DFT results

When FrBe2BO3F2 (space group R32) (+2% biaxial strain in the (0001) plane) is calculated with PBEsol, the strain energy Es is 7.275 meV per atom and the mean biaxial stress (tension positive) is 4.087 GPa. When ordered CdSe₀.₇₅Te₀.₂₅ (space group R3m, No. 160) is calculated with Stillinger-Weber (force field), the minimum optical phonon frequency ω_min at the Γ point (imaginary modes negative) is 43.50 cm-1. When HfRu₃Ti₂ (space group P4/mmm, No. 123) is calculated with PBEsol, the density of electronic states g(E) within roughly 0.2 eV on either side of the Fermi level is 0.247 states/eV per atom, the Voigt–Reuss–Hill shear modulus is 106.8 GPa, the Hill Young's modulus EH is 276.6 GPa, the single-crystal elastic constant C11 is 418.6 GPa, the single-crystal elastic constant C12 is 120.0 GPa and the single-crystal elastic constant C13 is 132.5 GPa. We ran PBEsol on InMo₃ (space group P4/mmm, No. 123) and found that its single-crystal elastic constant C13 is 151.2 GPa, its single-crystal elastic constant C33 is 218.0 GPa, its single-crystal elastic constant C44 is 105.3 GPa, its Poisson's ratio from the Hill-averaged bulk and shear moduli is 0.318, its aggregate compressional wave velocity VP is 5.356 km s⁻¹ and its S-wave velocity of the polycrystalline material is 2.767 km s⁻¹. We ran MACE-MPA-0 (machine-learned potential) on C₂Nb₃ (space group P4/mbm, No. 127) and found that its single-crystal elastic constant C44 is 106.5 GPa, its Poisson's ratio from the Hill-averaged bulk and shear moduli is 0.312, its aggregate compressional wave velocity VP is 7.425 km s⁻¹, its S-wave velocity of the polycrystalline material is 3.879 km s⁻¹ and its Debye characteristic temperature from elastic data is 559.9 K. We ran AM05 on AgPdZn₂ (space group Fm3̄m, No. 225) (remark: without LO-TO splitting) and found that its ω_max(Γ) is 211 cm-1. When InGaPSb (space group Pmm2) (+3% uniaxial strain along [100]) is calculated with HSE06, the longest Sb bond length in the first coordination shell is 2.780 Å and the average transverse strain is -0.750 %. When MgPb2HgTe4 (space group Pm) is calculated with PET-OMat-S (machine-learned potential), the Voigt–Reuss–Hill shear modulus is 7.33 GPa, the Hill Young's modulus EH is 19.93 GPa, the Poisson's ratio from the Hill-averaged bulk and shear moduli is 0.360, the aggregate compressional wave velocity VP is 2.292 km s⁻¹, the S-wave velocity of the polycrystalline material is 1.073 km s⁻¹ and the Debye characteristic temperature from elastic data is 107.4 K. When ordered RbMgP₀.₅Sb₀.₅ (space group P4mm, No. 99) is calculated with PET-MAD-S 1.6 (machine-learned potential), the enthalpy of formation is -0.75 eV per atom. We ran r²SCAN on ordered In₀.₅Ga₀.₅Sb (space group R3m, No. 160) and found that its lattice constant a is 4.486 Å, its lattice parameter c is 44.10 Å, its crystal density is 5.548 g/cm^3 and its mean nearest-neighbour distance is 2.716 Å. We ran PBEsol+D3(BJ) on AuCsSe₂Te (space group C2/c, No. 15) and found that its volume per atom is 29.3 Å³/atom. We ran LDA on CoO₆PbRu (space group P312, No. 149) (at 8 GPa) and found that its theoretical bandgap energy is 0.00 eV. We ran HSE06+D3 on gamma-InSe (space group R3m) (-3% uniaxial strain along [1-100], other dimensions held) (remark: without LO-TO splitting) and found that its ω_max(Γ) is 236 cm-1. Experimentally, unstrained InSe (γ (3R), R3m) has a highest zone-centre phonon of 225 cm⁻¹ (single crystal, A1 nonpolar mode, Raman scattering). When Fr6Se2IBr (space group P-6m2) (-2% biaxial strain in the (0001) plane) is calculated with HSE06, the theoretical bandgap energy is 2.26 eV. When Ba₂Cl₂MnO₂ (space group I4/mmm, No. 139) is calculated with rVV10 (remark: not the ground state; without LO-TO splitting), the ω_max(Γ) is 378 cm-1. When Cu₃RbSSe (space group P3m1, No. 156) is calculated with HSE06, the theoretical bandgap energy is 2.70 eV. When ordered In₀.₇₅Ga₀.₂₅SeI (space group P1, No. 1) is calculated with rVV10, the CBM effective mass is 0.14 m_0. When PbS₂Zn (space group Pmn2₁, No. 31) (at 1 GPa) is calculated with LDA, the theoretical Eg (direct) is 0.811 eV. When GaTiZn₂ (space group P4/mmm, No. 123) is calculated with PBEsol, the enthalpy of formation is -0.37 eV per atom. When GaSeS (space group Pmna) is calculated with HISS, the theoretical Eg (direct) is 3.376 eV. We ran PET-OMAD-S (machine-learned potential) on B11 CuTi ([100], [001] shear strain component = +4.5%) and found that its minimum optical phonon frequency ω_min at the Γ point (imaginary modes negative) is 165.6 cm-1. We ran PBEsol on AsBr₃Ca₃ (space group Pm3̄m, No. 221) and found that its theoretical bandgap energy is 1.50 eV. We ran PET-OMat-S (machine-learned potential) on CdPd₅ (space group P4/mmm, No. 123) and found that its minimum optical phonon frequency ω_min at the Γ point (imaginary modes negative) is 69.67 cm-1. We ran r²SCAN on Sr3Al2As4 (space group C2/m) (remark: doubtful: it includes the strain energy of another functional's geometry) and found that its enthalpy of formation is -1.10 eV per atom. When In3BN4 (space group P-43m) is calculated with HSE06 (remark: without LO-TO splitting), the ω_max(Γ) is 704 cm-1. We ran r²SCAN+rVV10 on R-phase BFO (under biaxial strain of +2% in the (101̄0) plane) and found that its theoretical Eg (direct) is 1.944 eV. We ran PET-OMAD-S (machine-learned potential) on AlAs₄BGaIn (space group I4̄, No. 82) (remark: without LO-TO splitting) and found that its ω_max(Γ) is 546 cm-1. When CHfN₂Zr₂ (space group Immm, No. 71) is calculated with PBEsol, the minimum optical phonon frequency ω_min at the Γ point (imaginary modes negative) is 152.5 cm-1, the electron-phonon coupling constant λ is 0.496 and the average distance an electron travels between collisions at 300 K is 8.421 nm. We ran PBEsol on Hg₄Mg₂STe₅ (space group P3m1, No. 156) (remark: without LO-TO splitting) and found that its ω_max(Γ) is 352 cm-1. When ordered HfS₂Br₁.₅Cl₀.₅ (space group P1, No. 1) is calculated with HSE06+D3(BJ), the volume per atom is 24.3 Å³/atom. When Ag₂S₃SeSiZn (space group Cm, No. 8) is calculated with PBEsol, the Voigt–Reuss–Hill shear modulus is 21.35 GPa, the Hill Young's modulus EH is 58.08 GPa, the Poisson's ratio from the Hill-averaged bulk and shear moduli is 0.360, the aggregate compressional wave velocity VP is 4.504 km s⁻¹ and the S-wave velocity of the polycrystalline material is 2.107 km s⁻¹. We ran HSEsol on Al3As2Sb (space group I-4m2) (at 2 GPa) and found that its volume per atom is 23.8 Å³/atom.